Computed values

With DFT-r2SCAN, we obtain for an N vacancy near the interface of Si3N4 on the polar faces of Al0.25Ga0.75N (2.3 Å into the amorphous Si3N4 from interface 2, the N face, (000-1), of Al0.25Ga0.75N against Si3N4, at a site bonded to 3 Si) (remark: one site in one model; the glass itself may hold the carrier; includes a wider rearrangement of the stack; the defect moves or rebonds away from this site; not converged with the cell's size; the same calculation in HSE06 missed its lab check) a thermodynamic charge-state transition energy (+3/-1) from the valence band top of Al₀.₂₅Ga₀.₇₅N of 2.38 eV.

Calculations on an O vacancy near the interface of Al2O3 on Al0.25Ga0.75N(0001) (4.7 Å into the amorphous Al2O3 from interface 2, the N face, (000-1), of Al0.25Ga0.75N against Al2O3, at a site bonded to 3 Al) with HISS (remark: one site in one model; a lower structure may be missing; the same calculation in HSE06 missed its lab check) yield a thermodynamic charge-state transition energy (+2/+1) from the valence band top of Al₀.₂₅Ga₀.₇₅N of 3.34 eV.